* dissociation of adsorbed MoO<sub>2</sub>Br<sub>2</sub> into adsorbed MoO<sub>2</sub>Br and Br on Zn-precovered Mo(110) (14.3 Zn atoms per nm²), 1.12 nm² surface supercell: r²SCAN+rVV10//rev-vdW-DF2 (remark: the same calculation in rev-vdW-DF2 missed its lab check on clean surfaces' barriers; the barrier may be far too high, as the path may not begin at the reactant's lowest pose; DFT didn't follow the whole path) activation energy (E<sub>a</sub>) relative to the adsorbed reactant state 0.48 eV, transition-state level on the energy profile, with the gas-phase reactant as zero -1.34 eV
* formation of 2 carbon adatoms from surface-bound C2 on the Si-terminated (111) facet of NiSi<sub>2</sub>: RPBE//rev-vdW-DF2 (remark: the surface itself rearranges; a much lower path may exist) activation energy (E<sub>a</sub>) relative to the adsorbed reactant state 2.96 eV
* reaction Ir(MeCp)(chd)* → Ir(cyclo[C(CH2)CHCHCHCH])(chd)* + H* on Ir(111) precovered with 5.6 NH per nm², 1.61 nm² cell, chd: 1,3-cyclohexadiene: r²SCAN+rVV10//rev-vdW-DF2 (remark: the same calculation in rev-vdW-DF2 missed its lab check on clean surfaces' barriers; the layer has a lower arrangement that the search missed; the barrier may be too high, as the path starts above the reactants' lowest state; the search may have missed a lower arrangement of the layer) activation energy (E<sub>a</sub>) relative to the adsorbed reactant state 1.12 eV, transition-state level on the energy profile, with the gas-phase reactant as zero -0.09 eV
* surface reaction HCN_ads → CH_ads + N_ads on Ru(0001) with 5.9 × 10¹⁴ cm⁻² of preadsorbed N, 1.02 nm² surface supercell: rev-vdW-DF2 (remark: this method missed its lab check on clean surfaces' barriers; the barrier may be too high, as the path starts above the reactants' lowest state) activation energy (E<sub>a</sub>) relative to the adsorbed reactant state 1.17 eV, E<sub>a</sub> of the reverse step, with the products adsorbed apart as the reference 1.48 eV, transition-state energy relative to that on the clean surface, both referenced to the gas phase 1.36 eV
* amidinate ligand loss from Al(CH<sub>3</sub>CH(CH<sub>2</sub>)CH<sub>3</sub>)2(Me-amd)* to give Al(CH<sub>3</sub>CH(CH<sub>2</sub>)CH<sub>3</sub>)2* and Me-amd* on Al/Rh-terminated RhAl(110), Me-amd: N,N'-dimethylacetamidinate: rev-vdW-DF2 (remark: this method missed its lab check) activation energy (E<sub>a</sub>) relative to the adsorbed reactant state 0.18 eV, transition-state level on the energy profile, with the gas-phase reactant as zero -1.84 eV
* elementary step CH<sub>2</sub>CHC* + * → CHCHC* + H* on Rh(211): r²SCAN+rVV10//rev-vdW-DF2 (remark: the same calculation in rev-vdW-DF2 missed its lab check; the slab's lower magnetic state isn't used) activation energy (E<sub>a</sub>) relative to the adsorbed reactant state 0.30 eV
* loss of one CH<sub>3</sub>CH(CH<sub>2</sub>)CH<sub>3</sub> ligand from Ti(CH<sub>3</sub>CH(CH<sub>2</sub>)CH<sub>3</sub>)Br<sub>3</sub>* to form TiBr<sub>3</sub>* and CH<sub>3</sub>CH(CH<sub>2</sub>)CH<sub>3</sub>* on aluminum-terminated Al<sub>3</sub>Ti(110): rev-vdW-DF2 (remark: this method missed its lab check) activation energy (E<sub>a</sub>) relative to the adsorbed reactant state 0.41 eV
* reaction Ni(CH3CH(CH2)CH3)Cl* → NiCl* + CH3CH(CH2)CH3* on Al/Ni-terminated NiAl(110): rev-vdW-DF2 (remark: this method missed its lab check) activation energy (E<sub>a</sub>) relative to the adsorbed reactant state 0.68 eV
* splitting of chemisorbed SiClI<sub>3</sub> into adsorbed SiClI<sub>2</sub> and an iodine adatom on Si-terminated Mo<sub>3</sub>Si(110): r²SCAN+rVV10//rev-vdW-DF2 (remark: the same calculation in rev-vdW-DF2 missed its lab check; the barrier may be too low, as DFT didn't follow the whole path) activation energy (E<sub>a</sub>) relative to the adsorbed reactant state 0.19 eV, transition-state level on the energy profile, with the gas-phase reactant as zero -2.16 eV
* reaction Mo((CH3)3CN)2(N(CH3)2)2* → Mo((CH3)3CN)(N(CH3)2)2* + (CH3)3CN* on Si-terminated tetragonal MoSi2(112) precovered with 15.7 Si per nm², 1.65 nm² surface supercell: optB88-vdW//rev-vdW-DF2 (remark: the same calculation in rev-vdW-DF2 missed its lab check on clean surfaces' barriers; the surface itself rearranges; the layer rearranges into a lower form than its reference; the search may have missed a lower arrangement of the layer; the layer is metastable; only an estimate, as no saddle converged) activation energy (E<sub>a</sub>) relative to the adsorbed reactant state 1.26 eV, transition-state level on the energy profile, with the gas-phase reactant as zero -2.12 eV
* elementary step CCCHCHCHO* + * → CHCHCHCC* + O* on Cu(111): optB88-vdW//rev-vdW-DF2 (remark: the same calculation in rev-vdW-DF2 missed its lab check) activation energy (E<sub>a</sub>) relative to the adsorbed reactant state 1.57 eV
* reaction SiBr3I* → SiBr2I* + Br* on Si-terminated ZrSi2(021) (axes c < a < b): optB88-vdW//rev-vdW-DF2 (remark: the same calculation in rev-vdW-DF2 missed its lab check; the path may rise further; only an estimate, as no saddle converged) activation energy (E<sub>a</sub>) relative to the adsorbed reactant state 0.03 eV, transition-state level on the energy profile, with the gas-phase reactant as zero -0.83 eV